Computed values

Compound & Space group & Case & Method & Remark & Surface energy [J/m2] & experimental value \\
\hline
IrNiGeSi & Pmm2 & (110) surface, 9.1 Å film & r2SCAN meta-GGA & - & 1.01 & - \\
N$_{2}$NbTa & Cmc2$_{1}$ & (110)-oriented surface, 12.3 Å film & r2SCAN meta-GGA & - & 3.11 & - \\
SrSnP & P4/nmm & (100) surface, 10.8 Å film & GGA-PBEsol & - & 0.75 & - \\
B$_{2}$Mo$_{3}$ & P4/mbm & (100)-oriented surface, 9.0 Å film & DFT-LDA & doubtful: it includes the strain energy of another functional's geometry & 3.68 & - \\
Al$_{2}$S$_{3}$ (dialuminum trisulfide) & R$\bar{3}$c & (10$\bar{1}$1)-oriented surface, 7.5 Å film & PBE+D3 & - & 0.37 & - \\
rock-salt titanium(IV) carbide & - & (110)-oriented surface, 6.1 Å film & MEAM (force field) & - & 3.28 & TiC (Fm-3m): mean surface energy = 1.19 J/m² (face) \\
θ-TaN & P-6m2 & (11-20) surface, 5.9 Å film & PET-MAD-S 1.6 (machine-learned potential) & - & 3.31 & - \\
As$_{2}$In$_{5}$P$_{2}$Sb & I$\bar{4}$m2 & (100)-oriented surface, 8.6 Å film & DFT-LDA & - & 0.63 & - \\